Computed values

- PtBa5Sb2 (Pnma): r²SCAN+rVV10 density of states at the Fermi level with spin-orbit coupling 0.43 per eV per atom
- Cs3Ce2BiSe6 (C2/m): r²SCAN+rVV10 effective mass of electrons at an angle of 3° to the crystallographic a axis 23 m₀, effective electron mass in the b direction 26 m₀
- SnGaPd4Ba2 (P-3m1): r²SCAN average QTAIM atomic volume of Ba 29.0 Å³, average QTAIM atomic volume of Pd 23.9 Å³, average QTAIM atomic volume of Ga 20.8 Å³, average QTAIM atomic volume of Sn 25.3 Å³
- NiCuF5 (P-1): r²SCAN+U μ_0M_s 0.28 T, spin polarisation at the Fermi level 100 %
- Bi3Sn2Ca2 (C2/m): r²SCAN+rVV10 average Bader charge of Ca 1.38 e, average Bader charge of Sn -0.28 e, average Bader charge of Bi -0.73 e
- BiTi8Sb2 (C2/m): r²SCAN 11 component of the elastic stiffness tensor in Voigt notation 140 GPa, 12 component of the elastic stiffness tensor in Voigt notation 92.7 GPa, 13 component of the elastic stiffness tensor in Voigt notation 60.4 GPa, 22 component of the elastic stiffness tensor in Voigt notation 133 GPa, 23 component of the elastic stiffness tensor in Voigt notation 82.5 GPa, 33 component of the elastic stiffness tensor in Voigt notation 171 GPa
- Eu3O5H4 (P-3m1): r²SCAN+rVV10 enthalpy of formation -2.1 eV per atom
- AlCrW2 (Immm): r²SCAN interband imaginary permittivity ε″ at 0.5 eV 36, interband imaginary permittivity ε″ at 0.75 eV 31, interband imaginary permittivity ε″ at 1 eV 29, interband imaginary permittivity ε″ at 1.25 eV 30, interband imaginary permittivity ε″ at 1.5 eV 31, interband imaginary permittivity ε″ at 2 eV 31
- Ga2Ag3Mg2 (Immm): r²SCAN spectral reflectance R(λ) at 450 nm 72 %, spectral reflectance R(λ) at 550 nm 71 %, spectral reflectance R(λ) at 633 nm 75 %, spectral reflectance R(λ) at 650 nm 76 %
- In5Ni3Zr2 (Cmc21): r²SCAN average Bader charge of Zr 1.45 e, average Bader charge of Ni -0.85 e, average Bader charge of In -0.07 e
- Bi2TeO6 (P21/c): r²SCAN 44 component of the elastic stiffness tensor in Voigt notation 31.8 GPa, 55 component of the elastic stiffness tensor in Voigt notation 25.1 GPa, 66 component of the elastic stiffness tensor in Voigt notation 20.4 GPa, 15 component of the elastic stiffness tensor in Voigt notation 9.3 GPa, 25 component of the elastic stiffness tensor in Voigt notation 4.2 GPa, 35 component of the elastic stiffness tensor in Voigt notation 6.1 GPa
- Ga2Mg4La (Cmmm): r²SCAN bulk modulus B_0 52 GPa
- MoTi2Hf (Immm): r²SCAN average Bader charge of Hf 0.61 e, average Bader charge of Ti 0.68 e, average Bader charge of Mo -1.97 e
- Y4Mg3 (I4/mmm): r²SCAN shortest Mg–Mg bond length 3.08 Å, closest Y–Mg contact distance 3.35 Å
- NaNpW2O8 (I-4): r²SCAN total magnetic moment per atom 0.0 μB per atom
- Au4Ba3 (Cmcm): r²SCAN cell volume per atom 31 Å³ per atom
- ZrKPS5 (C2/m): r²SCAN+rVV10 cell volume per atom 26 Å³ per atom
- AlAuPdMn (F-43m): r²SCAN real relative permittivity (n² − k²) at 633 nm -9.5, ε_2 at 633 nm 4.6
- NaZn(OH)3·3H2O (P-1): r²SCAN+rVV10 V_zz(Na) -0.35 ×10²¹ V/m², asymmetry parameter η of the Na EFG tensor 0.82, magnitude of e²qQ/h at the Na site 0.868 MHz, highest pure quadrupole resonance frequency of sodium 0.480 MHz, V_zz(Zn) -2.41 ×10²¹ V/m², asymmetry parameter η of the Zn EFG tensor 0.55
- In7Ni5Sc (Imm2): r²SCAN Sc 3d electron count per atom (filled states) 1.9, band center ε_3d − E_F of occupied Sc states -1.78 eV, Ni 3d electron count per atom (filled states) 8.9, band center ε_3d − E_F of occupied Ni states -1.67 eV, In 5s electron count per atom (filled states) 1.1, band center ε_5s − E_F of occupied In states -6.11 eV
- BiSrSb2 (P4/mmm): r²SCAN+rVV10 average Bader charge of Sr 1.35 e, average Bader charge of Bi -0.16 e, average Bader charge of Sb -0.60 e
- TiGe2F8 (C2/m): r²SCAN+U+rVV10 (remark: elastically unstable) 44 component of the elastic stiffness tensor in Voigt notation 0.1 GPa, 55 component of the elastic stiffness tensor in Voigt notation 11.5 GPa, 66 component of the elastic stiffness tensor in Voigt notation -3.3 GPa, 15 component of the elastic stiffness tensor in Voigt notation 1.8 GPa, 25 component of the elastic stiffness tensor in Voigt notation 4.9 GPa, 35 component of the elastic stiffness tensor in Voigt notation 0.8 GPa
- Na2BaTiO4 (I-42m): r²SCAN with spin–orbit coupling SOC-induced valence-band spin splitting 0.00 meV, spin-orbit-induced spin splitting in the conduction band 0.00 meV
- RuSbTe (Pmn21): r²SCAN unscreened plasma energy of the conduction electrons 2.82 eV, minimum unscreened plasma energy over polarizations 2.32 eV, lowest-energy plasmon 19.16 eV, solar absorptance α_s (opaque) 57 %, visible light transmittance of a 10 nm film 27 %, energy width ΔE of the hyperbolic window 0.00 eV
- AlZnAg6 (P-6m2): r²SCAN bulk modulus B_0 107 GPa
- Na3Ni2CoO6 (C2/m): r²SCAN+U maximum local spin magnetic moment μ_spin within a sphere 1.45 Bohr magnetons
- C8H16Cl2CuHg2N8 (P-1): r²SCAN+rVV10 calculated bandgap 1.7 eV
- NpPa3K4O12 (Im-3m): r²SCAN shifted to the HSE06 gap n_∞ 1.94, clamped-ion dielectric permittivity ε(∞) 3.75, refractive index at 589 nm 1.98, Abbe value 33, absorption threshold for vertical transitions at α = 1 μm⁻¹ 4.33 eV, calculated excess of the optical onset over the energy gap 1.12 eV
- Bi2Ag (C2/m): r²SCAN+rVV10 energy width ΔE of the hyperbolic window 0.00 eV, mean imaginary part of the interband dielectric function from 800 to 2500 nm 30
- Pt3IrNb12 (Pmmm): r²SCAN shortest Nb–Nb bond length 2.56 Å, closest Nb–Ir contact distance 2.86 Å, closest Nb–Pt contact distance 2.88 Å
- Ga2CuNaSe4 (I-4): r²SCAN hole eff. mass (ab plane) 1.8 m₀, effective hole mass along the crystallographic c axis 0.85 m₀
- ZrNi4Cu3O12 (Im-3): r²SCAN+U μ_0M_s 0.32 T, spin polarisation at the Fermi level 100 %